Simulation summary

When Ti diffusion in the Σ9 symmetric tilt grain boundary of fcc Al with (221) boundary plane and [1-10] tilt axis is calculated with RPBE (remark: the same calculation in r2SCAN missed its lab check), the segregation energy referenced to the solute's lowest-energy site in bulk Al (negative values favor segregation) is 0.08 eV.